wolframite-type scandium tantalate (No. 13), +1.5% (010) biaxial strain by DFT-PBEsol -> average volume per atom 11.7 Å³ per atom
cubic intermetallic RuRh3 (No. 221) by RPA@r2SCAN -> enthalpy of mixing ΔH_mix with respect to pure Fm-3m rhodium and Fm-3m ruthenium 22.35 meV per atom
monoclinic barium silver gold oxide Ba2AgAuO4 (No. 12) by DFT-PBEsol (remark: doubtful) -> CBM effective mass 0.67 m0
AlCo2Ga (Fm-3m) by PBEsol+DMFT -> largest long-lived d-shell local moment in the paramagnetic state 0.171 μB, highest instantaneous on-site magnetic moment of the d electrons 1.343 μB, m*/m_band 1.442
VTiRh6 (P4/mmm) by DFT-PBEsol -> near-Fermi-level density of states (DOS, window half-width ≈ 0.2 eV) 0.665 states/eV per atom, G_VRH 164.2 GPa, VRH Young's modulus 410.6 GPa, elastic stiffness coefficient c11 519.8 GPa, elastic stiffness coefficient c12 104.6 GPa, elastic stiffness coefficient c13 197.9 GPa
tetragonal MnAuCuGeSe4 (No. 82) by DFT (r2SCAN) -> ΔE_f -0.36 eV atom⁻¹
ZrTiO4 (I-4m2) by r2SCAN+D3(BJ)-ATM -> lowest Γ-point phonon frequency excluding acoustic modes (imaginary reported as negative) -145.9 cm^-1, mean high-frequency relative permittivity 5.076, directionally averaged long-wavelength refractive index 2.253, Δn (n_e − n_o) -0.130; vs lab value: ZrTiO4 (Pbcn): refractive index 2.2 (film, at 500 nm)
rhombohedral gallium tin oxide GaSnO2 (No. 166) by RPA@r2SCAN -> ΔE_f -1.57 eV atom⁻¹
tetragonal magnesium mercury zinc telluride Mg2HgZnTe4 (No. 115) by WC -> calculated min. direct gap 0.944 eV
rhombohedral cesium yttrium selenide CsYSe2 (No. 160) by PET-OMat-S (machine-learned potential) -> G_VRH 18.85 GPa, VRH Young's modulus 47.67 GPa, elastic stiffness coefficient c11 59.84 GPa, elastic stiffness coefficient c12 21.09 GPa, elastic stiffness coefficient c13 18.09 GPa, elastic stiffness coefficient c33 69.17 GPa
rhombohedral ScSbCo2O6 (No. 146) by DFT (r2SCAN) (remark: not the ground state) -> ρ 5.722 g cm⁻³, mean NN distance 2.005 Å, unit-cell parameter a 5.225 Å, lattice constant c 14.01 Å, average nearest-neighbor distance at the 6-coordinate Co site 2.136 Å
LiNbO3-type ZnTiO3 (R3c), -1.5% uniaxial strain along [0001] by DFT (r2SCAN) (remark: without LO-TO splitting) -> highest optical phonon frequency at Γ 786 cm^-1
cubic intermetallic V2MoMn (No. 216) by MS2 -> near-Fermi-level density of states (DOS, window half-width ≈ 0.2 eV) 0.658 states/eV per atom, average electron speed at the Fermi level 4.449 10⁵ m/s
rhombohedral intermetallic Ti3Mo3IrCu (No. 146) by PET-MAD-S 1.6 (machine-learned potential) -> average volume per atom 15.0 Å³ per atom
rhombohedral LiScSTe (No. 166) by DFT (r2SCAN) -> CBM effective mass 2.00 m0
La2Rh3Zn (R-3m) by PET-MAD-S 1.6 (machine-learned potential) -> ΔE_f -0.75 eV atom⁻¹